Simulation summary

Task: estimate the r²SCAN+U result for triclinic BaO8V3(102) surface (P-1, triclinic) (a half layer of O termination above O).
Answer: position of filled surface states above the valence band edge 0.49 eV and half the trace of the surface stress tensor (tensile positive) -0.3 N/m

Q: What does r2SCAN give for tetragonal F6MgZn2(100) surface (P42/mnm, tetragonal) (3 F termination above MgZn2)?
A: The position of filled surface states above the valence band edge is 0.29 eV and the half the trace of the surface stress tensor (tensile positive) is 0.8 N/m.

Task: estimate the r²SCAN+rVV10 result for monoclinic C2H8Cl2CuN4(100) surface (C2/c, monoclinic) (CuNCl termination above N).
Answer: position of filled surface states above the valence band edge 0.14 eV, depth of empty surface states below the conduction band minimum 0.22 eV and half the trace of the surface stress tensor (tensile positive) 0.1 N/m

Q: What does r²SCAN+U give for tetragonal MnO6Sr2Te(121) surface (I4/m, tetragonal) (a half layer of Te termination above SrO)?
A: The position of filled surface states above the valence band edge is 0.38 eV, the depth of empty surface states below the conduction band minimum is 0.54 eV and the half the trace of the surface stress tensor (tensile positive) is 1.2 N/m.

Q: What does r2SCAN give for melilite-type Be2Dy2GeO7(101) surface (BeO (out of BeO2) termination above O (out of BeO2) and DyO) (remark: 4f levels left out)?
A: The position of filled surface states above the valence band edge is 1.08 eV, the depth of empty surface states below the conduction band minimum is 0.26 eV and the half the trace of the surface stress tensor (tensile positive) is -0.9 N/m.

Q: What does r2SCAN give for double perovskite La2LiO6Sb(010) surface (O termination above O)?
A: The position of filled surface states above the valence band edge is 0.41 eV, the depth of empty surface states below the conduction band minimum is 0.76 eV and the half the trace of the surface stress tensor (tensile positive) is -0.3 N/m.

Q: What does r²SCAN+rVV10 give for triclinic C9H11Cu2N15(001) surface (P-1, triclinic) (HN termination above N)?
A: The position of filled surface states above the valence band edge is 0.26 eV and the half the trace of the surface stress tensor (tensile positive) is -0.1 N/m.

Task: estimate the r2SCAN result for orthorhombic BiMg2O6P(010) surface (Cmcm, orthorhombic) (2 O termination above P).
Answer: position of filled surface states above the valence band edge 0.96 eV, depth of empty surface states below the conduction band minimum 0.12 eV and half the trace of the surface stress tensor (tensile positive) -0.2 N/m

Task: estimate the r2SCAN result for orthorhombic Be2N3P(100) surface (Cmc21, orthorhombic) (Be termination above N).
Answer: position of filled surface states above the valence band edge 0.18 eV, depth of empty surface states below the conduction band minimum 0.15 eV and half the trace of the surface stress tensor (tensile positive) -0.6 N/m

Task: estimate the r²SCAN+U result for monoclinic F8NiSb2(11-1) surface (C2/c, monoclinic) (a half layer of F termination above Sb).
Answer: position of filled surface states above the valence band edge 0.24 eV and half the trace of the surface stress tensor (tensile positive) -0.2 N/m

Task: estimate the r2SCAN result for orthorhombic LaO9Ta3(100) surface (Pnma, orthorhombic) (Ta2O3 termination above O).
Answer: position of filled surface states above the valence band edge 0.17 eV and half the trace of the surface stress tensor (tensile positive) 1.7 N/m

Task: estimate the r2SCAN result for monoclinic Co2O5Sr2(010) surface (Cc, monoclinic) (2 O termination above O).
Answer: position of filled surface states above the valence band edge 0.24 eV and half the trace of the surface stress tensor (tensile positive) -0.5 N/m